First-principles data

hafnium diffusion along the coincidence-site-lattice interface between copper (111) and nitrogen-terminated TiN(111) (coincidence-site match of 4:3 surface cells, θ = 30°, TiN strain -2.4%, -2.4%) was studied in DFT (r2SCAN) (remark: this method missed its lab check; an idealized interface), where its relative energy of substitutional Hf, referenced to the most stable Hf state there equals 0.14 eV, its energy of the Hf_Cu–v_Cu pair above the most favourable Hf configuration there equals 0.00 eV and its energy difference between the Hf interstitial or interstitialcy and the most stable state of Hf there equals 2.83 eV.